{"compound": "ordered Hf0.5Zr0.5O2", "space_group": "P-4m2", "system": "pressure: 8 GPa", "method": "PBEsol", "change in volume [%]": -3.656}
{"compound": "Al2PBr", "space_group": "P-6m2", "system": "at 2 GPa", "method": "rev-vdW-DF2", "change in volume [%]": -5.537}
{"compound": "MgZnSn2O6", "space_group": "R3", "system": "at 8 GPa", "method": "PBEsol", "change in volume [%]": -4.554}
{"compound": "RbPb2I5", "space_group": "I4/mcm", "system": "at 4 GPa", "method": "PBEsol", "change in volume [%]": -14.40}